First-principles data

4H-carborundum, Ti atom occupying a Si lattice site, k configuration on the Si sublattice, M(q = 0) = 0 μ_B, M(q = -1) = 1 μ_B | HSE06 + one-dimensional multiphonon theory (remark: such values missed their lab check badly, and real capture can be far faster) | electron capture cross section by direct multiphonon emission at 300 K for the defect in charge state 0: 2.4e-17 cm² | electron capture cross section by direct multiphonon emission at 150 K for the defect in charge state 0: 3.4e-17 cm² | electron capture cross section by direct multiphonon emission at 450 K for the defect in charge state 0: 2e-17 cm² | electron capture coefficient C_n at 300 K by direct multiphonon capture, initial charge state 0: 4.8e-10 cm³/s | activation energy of the electron capture cross-section near 300 K, charge state 0: -0.01 eV
reaction Rh(cod)(Cp)* + O* → Rh(cyclo[CH2CH2CHCHCH2CHCHCH])(Cp)* + OH* on Rh(211), cod: 1,5-cyclooctadiene | RPBE//rev-vdW-DF2 (remark: this method puts whole depositions too far uphill) | ΔE_rxn (species adsorbed separately): -1.56 eV
SiO2 layer on Si(110), Si dangling bond (backed by three Si, a centre of the Pb family) near the interface, distance from interface 2 into the Si: 0.8 Å | HISS (remark: one site in one model; shallow levels aren't counted) | preferred charge state for a Fermi level at the Si valence-band edge: 1 e | q at E_F = E_CBM of Si: 0.00 e
bixbyite In2O3 in Ia-3, As on O's site | DD-RSH-CAM (remark: an unsure finite-size correction; the host's gap may be too wide; this method missed its lab check) | transition level ε(+5/+3) measured from the VBM: 2.47 eV | transition level ε(+5/+3) measured down from the CBM: 1.20 eV
polar Pca2₁ phase of ZrO2 with 6.25 cat.% Gd and compensating vacancies on 1.56% of O sites, ε = -3% (biaxial), (001) film, Zr30Gd2O63 SQS supercell, uniform P reversal, oxygen moving across the cation planes via a Pbcm structure | DFT (r2SCAN) (remark: the same calculation in r2SCAN+rVV10 missed its lab check; real films switch at far lower fields) | theoretical intrinsic coercivity from the steepest slope of the polarization-reversal path, forward: 18.4 MV/cm | E_c (intrinsic, max. path slope, backward): 15.4 MV/cm
Al(CH3)2* on γ-TiAl(110) with Al termination | rev-vdW-DF2 (remark: some starts fell apart, so it may be short-lived) | net Bader charge of the adsorbate: -0.07 e | work function shift on adsorption at 1 adsorbate per 1.37 nm²: 0.17 eV | highest-frequency harmonic mode of the adsorbate: 3007 cm^-1
amorphous In3GaZn2O8 with an amorphous HfO2 overlayer, O atom (bonded to 1 H at 0.96 Å, 1 Zn at 2.14 Å and 2 Hf at 2.15 to 2.76 Å; bonded to the added H; 1.0 Å into the amorphous HfO2 from the interface) at interstitial H (charge +1; 0.2 Å into the amorphous HfO2 from the interface) in a stack | HSE06 ΔSCF (remark: atoms' shifts narrowly missed their lab check; one small model of the interface; includes this model's interface dipole) | core-level shift (CLS) of O 1s from its mean binding energy inside the pristine (defect-free) amorphous In3GaZn2O8: 1.76 eV
gas-phase dissociative ionization e⁻ + Mn(MeCp)(CO)2 → Mn(MeCp)(CO) + CO⁺ + 2 e⁻ | B2GP-PLYP-D3(BJ)//ωB97X-D3(BJ) (remark: not checked against measurements; a ground state's spin is unsure; spin-contaminated) | thermodynamic threshold (T = 0 K): 15.77 eV
W in Im-3m, coherent twin boundary on (112) | DFT (r2SCAN) (remark: not checked against measurements) | planar fault energy: 827 mJ/m²
loss of Cl⁻ from HfH2Cl on gas-phase electron attachment to leave neutral HfH2 | B2GP-PLYP-D3(BJ)//ωB97X-D3(BJ) (remark: not checked against measurements) | thermodynamic threshold (T = 0 K): 2.01 eV
Ag in Fm-3m, free-standing 0.62 nm thick (100) film, 3 atomic layers, 300 K, current along [001] | PBEsol + non-self-consistent spin-orbit coupling on rescaled r2SCAN geometries (remark: not checked against measurements) | Sharvin conductance per unit width: 7.31 G₀/nm | ballistic conductance per unit cross-sectional area: 0.932 ×10¹⁵ S/m² | ballistic conductance per area normalized to the bulk value: 1.07 | conductivity relative to bulk at the same constant relaxation time: 0.950
hydroxylated monoclinic HfO2(-111) with 2.3 terminal OH, 2.3 bridging OH and 2.3 H2O per nm², etch step *Hf + *OH + HF(g) + HF(g) → *Hf-F + HF(g) + H2O(g) (HF turning OH into H2O, with a second HF as the proton's relay), A = 1.31 nm² per surface cell | RPBE//r2SCAN+rVV10 (remark: not checked against measurements; a barrierless path may exist; a higher saddle may lie on the way; a lower path may exist; the product is barely a minimum; the saddle covers only a later part of the step; the saddle covers only part of the step) | reverse reaction barrier with the products still adsorbed: 0.07 eV